Calculated properties

RbYIn2Cl6 (space group R3), neutral Cl-site vacancy (site 1 of 2), 30-atom supercell by HSEsol -> calculated largest energy gap near the Fermi level 2.356 eV, calculated occupied-unoccupied gap 0.940 eV, net spin magnetisation per cell 1 Bohr magnetons, largest atomic spin magnetic moment 0.162 Bohr magnetons
Sb2Se2Te (space group R-3m), Si incorporated on the Te sublattice, substituted fraction x = 1/7 by r2SCAN+D3(BJ) -> cell parameter a 4.069 angstrom, c 29.43 angstrom, mean dopant–neighbour distance over the 6 closest atoms 2.826 angstrom, change in average atomic volume -2.223 %
Y4AgIn (space group P4/mmm), Pd incorporated on the Ag sublattice, substituted fraction x = 1/4 by GGA-PBEsol -> density of electronic states g(E) within roughly 0.4 eV on either side of the Fermi level 1.191 states/eV per atom
Ba2SnPbOs2O12 (space group C2) by r²SCAN -> atomic volume 16 Å³ per atom